1. Pt2PdSb2 (space group R-3m, #166), Ga incorporated on the Sb sublattice (Ga_Sb), 1 out of 14: hybrid DFT (HSE06) density of states within about 0.4 eV of the Fermi level 0.307 states/eV per atom
2. SnSi15 (space group P3m1), neutral Si vacancy (site 11 of 15), 64-atom cell: AM05 density of states within about 0.4 eV of the Fermi level 0.105 states/eV per atom
3. Ca2Cu4SiGe (space group P-3m1): DFT (PBEsol) density of states within about 0.4 eV of the Fermi level 0.381 states/eV per atom
4. SnGa4In3Ba2 (space group C222, #21), Zn incorporated on the Ga sublattice (Zn_Ga) (site 2 of 3), 1 out of 12: r2SCAN+D3(BJ)-ATM density of states within about 0.4 eV of the Fermi level 0.289 states/eV per atom
5. NiTi2 (space group Fd-3m, #227), Nb incorporated on the Ni sublattice (Nb_Ni), 1 out of 8: OFR2 density of states within about 0.4 eV of the Fermi level 1.096 states/eV per atom
6. Al3Co4Ti (space group I4/mmm, #139), neutral vacant Ti site (Va_Ti), 32-atom host supercell: PBEsol+SOC density of states within about 0.4 eV of the Fermi level 0.541 states/eV per atom, net spin moment of the cell 0.017 μB, largest spin moment on one atom 0.004 μB
7. Mn2LaBSi2 (space group P4/mmm, #123), N incorporated on the B sublattice (N_B), 1 out of 4: DFT-LDA density of states within about 0.4 eV of the Fermi level 0.676 states/eV per atom, spin polarisation near the Fermi level -6.28 %
8. ThSi2-type YSi2, Sc incorporated on the Y sublattice (Sc_Y), 1 out of 10: DFT (PBEsol) density of states within about 0.4 eV of the Fermi level 0.410 states/eV per atom
9. Pt11W3 (space group Pm, #6): rMS-RPBEl density of states within about 0.4 eV of the Fermi level 0.703 states/eV per atom
10. SnGe6Si (space group R3m), Al substituting for Ge (site 1 of 6), 1 in 24: hybrid DFT (HSE06) density of states within about 0.4 eV of the Fermi level 0.111 states/eV per atom
11. Pd9In2Sb (space group P4/mmm), neutral In-on-Pd antisite (site 4 of 4), 24-atom cell: MS1 density of states within about 0.4 eV of the Fermi level 0.369 states/eV per atom
12. W5Mo2C7 (space group P-6m2), Zr substituting for W (site 1 of 3), 20% Zr: DFT-LDA density of states within about 0.4 eV of the Fermi level 0.306 states/eV per atom
13. Ni7Ca3SiGe (space group R3m, #160): DFT (PBEsol) density of states within about 0.4 eV of the Fermi level 0.586 states/eV per atom, shear modulus (Hill average) 55.05 GPa, Young's modulus (Hill average) 141.6 GPa, highest zone-centre vibration of the computed cell 403.7 cm⁻¹, energy of mixing from Ca3Ni7Si2 and Ca3Ni7Ge2 in the R-3m structure 3.128 meV/atom, Poisson's ratio (Hill average) 0.286
14. FeAlSi (space group I4mm): DFT (r2SCAN) density of states within about 0.4 eV of the Fermi level 0.150 states/eV per atom, spin polarisation near the Fermi level 97.50 %, largest spin moment on one atom 1.248 μB
15. Zn8VHf3 (space group Cm, #8), Al incorporated on the Zn sublattice (Al_Zn) (site 2 of 4), 1 out of 24: hybrid DFT (HSE06) density of states within about 0.4 eV of the Fermi level 0.349 states/eV per atom, spin polarisation near the Fermi level -2.23 %, net spin moment of the cell 4.134 μB, largest spin moment on one atom 2.866 μB
16. Al2CuPt3 (space group P4/mmm, #123): MS-PBEl density of states within about 0.4 eV of the Fermi level 0.312 states/eV per atom